Simulation summary

compound, space group, functional, highest polar longitudinal optical phonon frequency [cm-1]
MgHgSe2, Cm, r2SCAN and r2SCAN+rVV10, 315